Computed values

Q: What does DFT-PBEsol give for Ni2RuW (space group No. 139)?
A: The formation enthalpy is -0.03 eV/atom.

Q: What does r2SCAN+D3(BJ) give for NaC9H7O7 (space group No. 2) (uniaxial [001] strain of -0.5%)?
A: The minimum optical phonon frequency ω_min at the Γ point (imaginary modes negative) is 56.72 cm⁻¹, the mean electronic dielectric constant ε∞ is 2.680 and the directionally averaged long-wavelength refractive index is 1.637.

Task: estimate the SG4 result for TlY2CsS4 (space group No. 187).
Answer: theoretical E_gap 1.64 eV

Q: What does DFT-HSE06 give for In2Cu2Te3S (space group No. 5) (uniaxial [001] strain of +0.8%)?
A: The lattice parameter a is 13.55 Å, the length of lattice vector b is 6.058 Å, the lattice constant c is 6.122 Å, the ρ is 5.697 g/cm^3, the mean NN distance is 2.490 Å and the shortest In–neighbor distance in the first coordination shell is 2.535 Å.

Q: What does DFT-PBEsol give for Ir3Co4Ti (space group No. 139) (at 9 gigapascals) (remark: doubtful: it relaxed to a cell whose proportions differ from the given one's by over 8%)?
A: The D(E) averaged from about 0.2 eV below to about 0.2 eV above EF is 1.713 states/eV per atom, the spin polarization around the Fermi energy is -40.57 % and the largest atomic spin magnetic moment is 1.226 μB.

Q: What does DFT-HSE06 give for Bi2Ba4O (space group No. 107)?
A: The formation enthalpy is -1.62 eV/atom.

Q: What does GW (G0W0@r2SCAN) give for GaCdAsSe (space group No. 160)?
A: The theoretical minimum direct band gap is 1.130 eV.

Q: What does DFT-HSE06 give for LaCuGe (space group P63/mmc)?
A: The D(E) averaged from about 0.2 eV below to about 0.2 eV above EF is 0.172 states/eV per atom.